DFT results

an optimally tuned hybrid (PBE-based) run on demicheleite-(Cl) (bismuth sulfochloride) finished: tuned short-range exact-exchange admixture = 21.0 %, spatial spread of the Wannier orbital on which the hybrid functional is tuned = 3.55 Å²
Boltzmann equation in PET-MAD, on a structure that the potential relaxed and DFT didn't run on delafossite CuRhO2 [R-3m], temperature: 300, grain: 20 finished: mean lattice thermal conductivity κL at 300 K (BTE, machine learning potential) = 50.04 W m-1 K-1, phonon thermal conductivity in the direction of highest conductivity at 300 K from Boltzmann transport calculations with an ML potential = 51.76 W m-1 K-1, Boltzmann-transport lattice thermal conductivity κl along the poorest-conducting direction at 300 K from a machine-learned force field = 49.19 W m-1 K-1, ratio of κL along the most conductive direction to that along the least conductive at 300 K (Boltzmann transport, ML interatomic potential) = 1.05, mean phonon thermal conductivity κph at 300 K for isotopically pure material (Boltzmann transport, machine-learned force field) = 51.13 W m-1 K-1, average phonon linewidth as a percentage of frequency at 300 K from a BTE calculation with a machine learning potential (MLP) = 2.1 %